Calculated properties

clean Mo(110), MoF6 adsorbed on a full inhibitor layer of butylphosphonic acid (bound by BuPO3H2 → PC4H10O3* + ½ H2; 5.9 per nm²), 1.54 nm² supercell
functional: rev-vdW-DF2//r2SCAN+rVV10
remark: not checked against measurements; the adsorbed precursor is ionized, so this holds only at about one per cell
non-dissociative adsorption energy (negative if bound): -1.30 eV

amorphous SiO2 surface with an OH density of 4.1 nm⁻², RuO4 adsorbed on a full inhibitor layer of (dimethylamino)dimethyl(octyl)silane (bound by SiMe2(nOct)(NMe2) + H* → SiC10H23* + C2H7N; 2.8 per nm²), less one molecule per cell,, 1.45 nm² supercell
functional: optB88-vdW//r2SCAN+rVV10
remark: not checked against measurements; a better pose may have been missed; one patch of a glass that a learned potential made; the reference layer relaxed to a lower form; the slab has a lower form
non-dissociative adsorption energy (negative if bound): -0.57 eV